First-principles data

AgAuMg$_{2}$ (Fm$\bar{3}$m) by PBEsol => electronic density of states near the Fermi level (within about 0.4 eV) 0.275 states/eV per atom
Hg$_{3}$CdS$_{2}$Te$_{2}$ (Amm2), neutral S-on-Hg antisite defect (S$_{\mathrm{Hg}}$) (site 2 of 2), 32-atom simulation cell, with respect to the elemental phases by PBEsol => E$_{form}$ 1.6 eV
Ag$_{2}$PtY(100) surface (I4/mmm), t$_{film}$ = 6.0 Å by r²SCAN => WF 4.0 eV
MgPd2As (Cmcm), (001) surface, 14.4 Å film by r²SCAN => electronic density of states near the Fermi level (within about 0.2 eV) 0.411 states/eV per atom
MnRuCoSi (F-43m) by MACE-MPA-0 (machine-learned potential) => lowest zone-centre optic mode frequency (negative when imaginary) 214.6 cm^-1
Al$_{3}$In$_{3}$As$_{4}$Sb$_{2}$ (Cm), neutral As-site vacancy (V$_{\mathrm{As}}$) (site 4 of 4), 36-atom simulation cell, with respect to the elemental phases by MACE-MPA-0 (machine-learned potential) => E$_{form}$ 2.1 eV
NiCo$_{3}$Ti$_{4}$ (Amm2) by r²SCAN => enthalpy of formation -0.3 eV/atom
PtRh$_{2}$Ru(100) surface (I$\bar{4}$m2), t$_{film}$ = 5.7 Å by HSE06 => electronic density of states near the Fermi level (within about 0.2 eV) 1.027 states/eV per atom
Mo$_{3}$Ti$_{4}$(0001) surface (R$\bar{3}$m), t$_{film}$ = 12.8 Å by PBEsol => electronic density of states near the Fermi level (within about 0.2 eV) 1.467 states/eV per atom
MoNbSe$_{4}$ (C2/m), atomically thin sheet, layer count 2 by HSE06+D3(BJ) => computed E$_{g}$ 0.0 eV
Ga3AlP4 (I-42m), Se substituting for P, 1 in 16 by OFR2 (remark: doubtful: it includes the strain energy of another functional's geometry) => energy of substitution 0.8 eV
HgCs$_{4}$P$_{2}$ (R$\bar{3}$m) by PBEsol => incompressibility 14 GPa
Ga$_{5}$RhZr$_{3}$ (P31m), neutral interstitial Rh (Rh$_{\mathrm{i}}$), 27-atom simulation cell, with respect to the elemental phases by MACE-MPA-0 (machine-learned potential) => E$_{form}$ 2.1 eV
ordered GeS$_{0.25}$Se$_{0.75}$, Te substitutional on Se (Te$_{\mathrm{Se}}$) (site 1 of 2) in a sheet, doped with 8.33% tellurium by HSE06 => electron affinity (EA) 3.0 eV
Hg$_{2}$CdS$_{3}$(100) surface (Cmc2$_{1}$), t$_{film}$ = 6.2 Å by r²SCAN => ionisation energy 6.1 eV
LaGe$_{3}$ (R$\bar{3}$m) by r²SCAN => electronic density of states near the Fermi level (within about 0.4 eV) 0.402 states/eV per atom